First-principles data

Crystal; System; Functional; Remark; ³¹P A-tensor principal component of least magnitude [MHz]; ³¹P principal hyperfine coupling constant (intermediate in magnitude) [MHz]; Largest-magnitude principal value of the ³¹P hyperfine tensor [MHz]
zinc-blende InP; complex of a P-site vacancy and a substitutional Si impurity at the In site (V(P)–Si(In)), charge +1, spin 1/2, about Cs symmetry, nucleus: P with 4 In at 2.54 to 2.59 Å, 6.62 Å from the atom with the most spin, mean of 2 alike; HSE06; the isotropic part lacks core polarization; 42.0; 42.6; 58.6